DFT results

Q: What does DFT (r2SCAN) give for Mo3N2 in C2/m?
A: The density ρ is 9.38 g/cm³, the formation energy ΔEcp relative to the most competing phases is 39 meV/atom, the crystal binding energy relative to isolated atoms is 5.69 eV/atom and the electronic density of states at the Fermi level N(EF) is 0.22 per eV per atom.

Task: estimate the r2SCAN+rVV10 result for rhombohedral BiCd₂AlO₆ in R3.
Answer: density ρ 7.52 g/cm³, formation energy ΔEcp relative to the most competing phases 11 meV/atom and crystal binding energy relative to isolated atoms 4.33 eV/atom

Q: What does DFT (r2SCAN) give for trigonal Ta₃S₄ in P3̄m1?
A: The density ρ is 9.18 g/cm³, the formation energy ΔEcp relative to the most competing phases is 187 meV/atom, the crystal binding energy relative to isolated atoms is 6.08 eV/atom and the electronic density of states at the Fermi level N(EF) is 0.43 per eV per atom.

Q: What does DFT (r2SCAN) give for monoclinic Ba₃Ga₃N₅ in C2/c?
A: The density ρ is 5.99 g/cm³, the formation energy ΔEcp relative to the most competing phases is 8 meV/atom and the crystal binding energy relative to isolated atoms is 4.21 eV/atom.
Experimentally, Ba3Ga3N5 (C2/c) has a density of 6.004 g/cm³ (monoclinic, calculated from X-ray cell).